First-principles data

r2SCAN gives Ti5Nb (space group Cm) a ΔHf of 0.05 eV/atom.